Calculated properties

r²SCAN predicts that RbNaCoMnSe3 in P-1 has a formation energy of -0.96 eV atom⁻¹.
GGA-PBEsol predicts that Sc<sub>2</sub>Mn<sub>3</sub>Fe in P6<sub>3</sub>/mmc has a formation energy of -0.16 eV atom⁻¹.
r²SCAN gives Sc<sub>2</sub>Ge<sub>5</sub> in Cmmm a formation energy of -0.37 eV atom⁻¹.
r²SCAN predicts that Sc<sub>6</sub>HfN<sub>6</sub> in R-3 has a formation energy of -2.03 eV atom⁻¹.